When interstitial Cu near the interface of SiO2 on Si3N4 (0.5 Å into the amorphous SiO2 from interface 2, bonded to 2 N + 2 O at charge +2, bonded to 1 N + 1 O + 2 Si at charge -1) is calculated with TASK (remark: one site in one model; shallow levels aren't counted; its depth differs with its charge), the stable charge state q at E_F = E_V (amorphous Si3N4) is 1 e and the stable charge state at the CBM of amorphous Si3N4 is -1 e.